Calculated properties

| crystal | space group | case | method | median MFP of heat-carrying phonons [nm] | median heat-carrier speed [km/s] | median relaxation time of heat-carrying phonons [ps] |
|---|---|---|---|---|---|---|
| Ca3(BO3)2 | R-3c | at 300 K | r2SCAN meta-GGA | 1.7 | 2.7 | 0.76 |
| PtGeSeS2 | C2/m | calculated at 600 K | r2SCAN+rVV10 | 36 | 2.6 | 13 |
| SrLa2S2F4 | I4/mmm | at 300 K | r2SCAN meta-GGA | 25 | 2.8 | 7.5 |
| TiP2Se6 | R3 | calculated at 600 K | r2SCAN+rVV10 | 22 | 2.0 | 11 |
| ZnIn2Se2S2 | P1 | calculated at 300 K | r2SCAN+rVV10 | 94 | 2.0 | 40 |
| Ca2CdAs2 | Cmc21 | calculated at 300 K | r2SCAN+rVV10 | 36 | 2.3 | 12 |
| CoSc2TiO6 | R3 | calculated at 600 K | r2SCAN+U | 21 | 4.0 | 4.1 |
| CaMg6VO8 | P4/mmm | at 600 K | r2SCAN+U | 41 | 5.3 | 7.9 |
| MgMnHfSe4 | Imma | calculated at 300 K | r2SCAN meta-GGA | 52 | 2.0 | 23 |
| FeCrIrO6 | P-31c | calculated at 600 K | r2SCAN+U | 10 | 3.1 | 2.8 |
| Sr2InRuO6 | P21/c | calculated at 300 K | r2SCAN meta-GGA | 23 | 3.0 | 7.6 |
| Mn7Pd9 | I4/mmm | calculated at 600 K | r2SCAN meta-GGA | 8.9 | 2.6 | 2.9 |
| Eu3GaO6 | Cmc21 | at 300 K | r2SCAN meta-GGA | 73 | 2.7 | 20 |
| barium triselenide (BaSe3) | P-421m | calculated at 300 K | r2SCAN+rVV10 | 15 | 1.8 | 7.3 |
| Be2GeSiAs4 | I-4 | calculated at 300 K | r2SCAN meta-GGA | 410 | 3.0 | 110 |
| MgZn3S4 | P-43m | at 600 K | r2SCAN meta-GGA | 110 | 2.9 | 38 |
| Pr(SO4)(OH) | P21/c | calculated at 300 K | r2SCAN meta-GGA | 17 | 2.9 | 5.3 |
| CaZn2Sb2 | P-3m1 | at 300 K | r2SCAN+rVV10 | 29 | 2.1 | 12 |
| NaDySe2 | R-3m | calculated at 600 K | r2SCAN+rVV10 | 9.0 | 1.8 | 5.3 |
| V2SiO5 | Fddd | calculated at 300 K | r2SCAN+U | 19 | 4.0 | 4.5 |
| PtCr2O8 | C2/m | at 300 K | r2SCAN+rVV10 | 17 | 2.6 | 5.9 |
| Ca2GeBr6 | P-31m | calculated at 300 K | r2SCAN+rVV10 | 13 | 1.7 | 7.4 |
| NiPdS4 | C2/c | calculated at 600 K | r2SCAN+rVV10 | 16 | 3.5 | 4.2 |
| FeAl2Se3S | P1 | calculated at 600 K | r2SCAN meta-GGA | 48 | 2.6 | 17 |
| SnTe2Se6 | C2/m | calculated at 300 K | r2SCAN+rVV10 | 34 | 1.9 | 18 |
| La2FeCrO6 | P21/c | calculated at 300 K | r2SCAN+U | 71 | 3.2 | 16 |
| La3CrWO6S3 | P63/m | at 600 K | r2SCAN meta-GGA | 9.2 | 2.6 | 3.6 |
| BaAl2TeO6 | C2/c | calculated at 600 K | r2SCAN meta-GGA | 7.5 | 2.7 | 3.1 |
| Pt2AuS4 | P2/m | calculated at 300 K | r2SCAN meta-GGA | 8.9 | 1.4 | 6.7 |
| PbMn2SnO8 | Cmmm | calculated at 600 K | r2SCAN+U | 15 | 3.4 | 4.9 |
| C49 hafnium disilicide | - | calculated at 600 K | r2SCAN meta-GGA | 32 | 3.1 | 10 |
| Ba4InSbO8 | Cmmm | calculated at 600 K | r2SCAN meta-GGA | 12 | 2.5 | 4.4 |